Computed values

When an O atom (of a hydroxyl; neighbours Ga at 1.88 Å (which has 4 O), Ga at 2.04 Å (3 O); H at 0.972 Å; 0.97 Å from the defect) at interstitial H (charge -1; as a hydroxyl; nearest metals Ga at 2.4 Å, Ga at 2.5 Å, In at 3.1 Å, Ga at 3.3 Å and Ga at 3.3 Å) in amorphous In-Ga-Zn oxide (In:Ga:Zn = 1:2:1) is calculated with LAK ΔSCF on r²SCAN geometries (remark: a learned potential made the glass; metals trap two of the electrons, and in HSE06 such forms are almost never as stable as charge +1; includes a lasting rearrangement of the glass; without the cell's charged background, about 0.2 eV higher per unit of positive charge), the O 1s XPS binding energy shift vs. the mean over O atoms in the defect-free film is 1.98 eV.
When an O atom (bonded to C, and to Ga of the surface) of intact adsorbed hexafluoroacetylacetone (enol) on GaN(10-10) (clean surface) (coverage 1.01 per nm²) is calculated with HSE06 ΔSCF on r²SCAN+rVV10 geometries (remark: not checked against measurements; at best metastable, as a reacted form is lower), the O 1s CLBE shift referenced to the O bonded to C in the free Hhfac molecule is -1.79 eV.
We ran HSE06 ΔSCF on r²SCAN geometries on an O atom (neighbours Zn at 1.89 Å (which has 4 O), Zn at 1.93 Å (4 O), Zn at 2.09 Å (4 O), In at 2.11 Å (5 O)) in amorphous indium-zinc oxide (1:3 In:Zn) (defect-free, quenched sample 6) (remark: not checked against measurements; a learned potential made the glass) and found that its O 1s XPS binding energy shift vs. the mean over O atoms in the defect-free film is 0.00 eV.
When an O atom (neighbours Ga at 1.82 Å (which has 4 O), Ga at 1.86 Å (4 O), In at 2.19 Å (5 O); 3.24 Å from the defect) at an O vacancy holding one H (charge -1; as H on metal; the missing O was bonded to 1 In, 1 Ga and 2 Zn; nearest metals Zn at 1.8 Å, Zn at 1.9 Å, Ga at 2.1 Å, In at 2.4 Å and In at 3.4 Å) in a-In–Ga–Zn–O with cation ratio In:Ga:Zn = 2:3:1 is calculated with r²SCAN ΔSCF (remark: not checked against measurements; a learned potential made the glass; metals trap two of the electrons, and in HSE06 such forms are almost never as stable as charge +1; without the cell's charged background, about 0.2 eV higher per unit of positive charge), the O 1s XPS binding energy shift vs. the mean over O atoms in the defect-free film is 0.24 eV.